Simulation summary

| crystal | system | method | shortest As-Si distance from the solute [Å] | Bader charge of the As solute [e] | m_Hirshfeld of the As solute [Bohr magnetons] | Voronoi atomic volume of segregated As [Å³] |
|---|---|---|---|---|---|---|
| interstitial As at the Σ5 (310)[001] symmetric tilt grain boundary in diamond-cubic Si | most stable site, charge 0, one solute atom per 0.94 nm² | r2SCAN | 2.28 | -0.95 | 0.32 | 21.2 |